First-principles data

a (110)-oriented LiNbOsSn surface in F-43m, no. 216 (d_slab = 13.4 Å) was studied in r²SCAN, where its electron work function equals 3.90 eV. Within TM, a neutral P-on-Al antisite (site 2 of 7) in Al7P5As2 in Cm (42-atom cell) is found to have a computed maximum gap around the Fermi energy of 1.119 eV and a computed energy of the lowest unoccupied state relative to the highest occupied state of 0.112 eV. A tin dopant on an antimony site (SnSb) (site 1 of 3) in ordered AlAs0.5Sb0.5 in Cm, no. 8 (1 in every 8 substituted) was studied in TM, where its DOS within ~0.4 eV of E_F equals 0.330 states/eV per atom. Within vdW-DF3-opt1, a (110)-oriented TaMo2 surface in P4/mmm, no. 123 (d_slab = 4.5 Å) is found to have an electron work function of 4.66 eV. Within HSEsol, the (11-20) surface of Pb2SeTe in R3m (8.7 Å film) is found to have an ionization potential (IP) of 5.14 eV. Fe2PdMn2Co4 in C2/m, no. 12 was studied in PET-OMat-S (machine-learned potential), where its formation energy referenced to the C2/m phases of Fe2PdMn6 and Fe2PdCo6 equals 16.85 meV/atom. Within HSE06, a (010)-oriented IrIn surface in C2/m, no. 12 (d_slab = 4.4 Å) (remark: doubtful: it includes the strain energy of another functional's geometry) is found to have a specific surface energy of 1.29 J m-2. Within r²SCAN, a manganese dopant on a cobalt site (MnCo) in CoNi3Cu4 in P-4m2, no. 115 (1 in every 4 substituted) is found to have a lattice parameter along the a axis of 3.561 Å, a length of lattice vector c of 7.006 Å, an avg. dopant–NN distance (12 neighbors) of 2.531 Å and a relative change in volume per atom of 0.554 %. Within GGA-PBEsol, a neutral Si vacancy (site 2 of 6) in Si6CGe5 in Pm (24-atom cell, from the pure elements) is found to have an E_form of 2.29 eV. Within HSE06, a nickel dopant on a lithium site (NiLi) (site 2 of 2) in Li3AlGa2O6 in C2/m, no. 12 (1 in every 12 substituted) (remark: doubtful) is found to have a computed maximum gap around the Fermi energy of 1.975 eV. The (11-20) surface of Fe3CoNi3 in R3m (4.9 Å film) was studied in r²SCAN, where its DOS within ~0.2 eV of E_F equals 0.800 states/eV per atom, its spin polarisation of the electronic states near the Fermi level equals -61.94 % and its maximum spin magnetic moment on a single atom equals 3.242 Bohr magnetons. Within GAM, the (11-20) surface of YNi2Ga in P63/mmc (10.2 Å film) is found to have a computed bandgap energy of 0.00 eV. Within MS-PBEl, ordered Ca2Zn0.75Cd0.25Si in Pm-3m, no. 221 (remark: doubtful: it includes the strain energy of another functional's geometry) is found to have an enthalpy of formation of -0.28 eV atom⁻¹. Within r²SCAN, a (010)-oriented Pt2B surface in Fddd, no. 70 (d_slab = 4.3 Å) is found to have an electron work function of 5.65 eV. Co2Pt6Ni4Al11Cd in Cm, no. 8 was studied in HISS (remark: not the ground state), where its DOS within ~0.4 eV of E_F equals 0.216 states/eV per atom, its spin polarisation of the electronic states near the Fermi level equals -0.27 % and its maximum spin magnetic moment on a single atom equals 1.793 Bohr magnetons. Within r²SCAN, Ba substituting for Fr in Fr2HCl in R-3m (1 in 14) is found to have a lattice parameter along the a axis of 4.770 Å, a length of lattice vector c of 24.34 Å, an avg. dopant–NN distance (6 neighbors) of 2.932 Å and a relative change in volume per atom of -0.923 %.